DFT results

* GaAlSb2 [P3m1], +2% uniaxial strain along [0001]: PBEsol energy relative to the unstrained cell 3.359 meV/atom, uniaxial stress, positive in tension 2.015 GPa
* Na3TeF [Pm-3m], (001) biaxial strain, ε = -0.8%: WC energy relative to the unstrained cell 0.549 meV/atom, mean in-plane stress, positive in tension -0.537 GPa
* NaIrTe2 (sodium iridium telluride) [P63/mmc], (0001) biaxial strain, ε = -0.75%: MS1 energy relative to the unstrained cell 1.362 meV/atom, mean in-plane stress, positive in tension -1.060 GPa
* Mo2P3 [P-6m2], +1.5% biaxial strain in the (0001) plane: PET-MAD-S 1.6 (machine-learned potential) energy relative to the unstrained cell 6.297 meV/atom, mean in-plane stress, positive in tension 4.349 GPa
* Zn2Cd4SeTe5 [P3m1], (0001) biaxial strain, ε = -3%: CHGNet 0.3.0 (machine-learned potential) energy relative to the unstrained cell 4.943 meV/atom, mean in-plane stress, positive in tension -0.837 GPa
* Mg6SO3Se2 [P1], +3% biaxial strain in the (100) plane: PBEsol energy relative to the unstrained cell 12.29 meV/atom, mean in-plane stress, positive in tension 3.732 GPa
* CsRbLiRhBr6 [P3m1], +3% (11-20) biaxial strain, out-of-plane dimension fixed: r2SCAN energy relative to the unstrained cell 4.790 meV/atom, mean in-plane stress, positive in tension 0.742 GPa
* copper aluminium ditelluride [I-42d], (001) biaxial strain, ε = -0.8%: PET-OMat-S (machine-learned potential) energy relative to the unstrained cell 0.702 meV/atom, mean in-plane stress, positive in tension -0.486 GPa
* CaIrO3-type magnesium metagermanate, +1% (100) biaxial strain, out-of-plane dimension fixed: rigid-ion Morse (force field) energy relative to the unstrained cell 2.540 meV/atom, mean in-plane stress, positive in tension 4.208 GPa
* CdZnTe2 (cadmium zinc telluride) [Pmm2], (001) biaxial strain, ε = -2%: bond-order (force field) energy relative to the unstrained cell 3.548 meV/atom, mean in-plane stress, positive in tension -0.954 GPa
* Y-Sc-Ag compound YScAg4 [C2/m], (010) biaxial strain, ε = +1%: SevenNet-0 (machine-learned potential) energy relative to the unstrained cell 0.874 meV/atom, mean in-plane stress, positive in tension 0.666 GPa
* Ta-Ti-Co compound Ta2TiCo9 [P-3m1], (0001) biaxial strain, ε = +1.5%: PET-MAD-S 1.6 (machine-learned potential) energy relative to the unstrained cell 7.998 meV/atom, mean in-plane stress, positive in tension 7.233 GPa
* Ga3PAs2 [P3m1], uniaxially strained by +1% along [0001]: PBEsol energy relative to the unstrained cell 0.807 meV/atom, uniaxial stress, positive in tension 1.397 GPa
* Rh2Ni3 [Immm], -0.5% biaxial strain in the (100) plane: SevenNet-l3i5 (machine-learned potential) energy relative to the unstrained cell 0.691 meV/atom, mean in-plane stress, positive in tension -1.778 GPa
* K3TaSeTe3 [R3m], uniaxially strained by +1.6% along [1-100]: MACE-MPA-0 (machine-learned potential) energy relative to the unstrained cell 0.340 meV/atom, uniaxial stress, positive in tension 0.184 GPa
* AlB3N4 [P-43m], uniaxially strained by -1.5% along [110]: PBEsol energy relative to the unstrained cell 3.082 meV/atom, uniaxial stress, positive in tension -9.406 GPa
* zinc-blende AlP [F-43m], +1% biaxial strain in the (110) plane, other dimensions held: OFR2 energy relative to the unstrained cell 2.431 meV/atom, mean in-plane stress, positive in tension 2.060 GPa
* AlInWO6 (aluminum indium tungsten oxide) [P312], (10-10) biaxial strain, ε = -1%: PET-OMat-S (machine-learned potential) energy relative to the unstrained cell 2.594 meV/atom, mean in-plane stress, positive in tension -3.884 GPa
* titanium(IV) oxide-II, uniaxially strained by +2.4% along [010]: GFN1-xTB (tight binding) energy relative to the unstrained cell 2.611 meV/atom, uniaxial stress, positive in tension 3.777 GPa
* rocksalt stannous telluride, uniaxially strained by +3% along [110], zero transverse strain: HISS+SOC energy relative to the unstrained cell 3.237 meV/atom, uniaxial stress, positive in tension 1.944 GPa
* tetragonal lead(II) titanate, uniaxially strained by -3.6% along [100], zero transverse strain: SevenNet-0 (machine-learned potential) energy relative to the unstrained cell 9.348 meV/atom, uniaxial stress, positive in tension -5.996 GPa
* CsRbLi2I4 [Imm2], +1% biaxial strain in the (100) plane: r2SCAN energy relative to the unstrained cell 0.593 meV/atom, mean in-plane stress, positive in tension 0.226 GPa
* PbSnSSe [R3m], +2.4% biaxial strain in the (0001) plane, other dimensions held: PBE0-1/3 (remark: doubtful: a control may not isolate what it is meant to, or may not be quite as described) energy relative to the unstrained cell 8.684 meV/atom, mean in-plane stress, positive in tension 2.468 GPa
* H4PbNCl3 [R3], +3.38% [1-100]/[0001] shear strain: r2SCAN+SOC energy relative to the unstrained cell 0.707 meV/atom, shear stress 0.338 GPa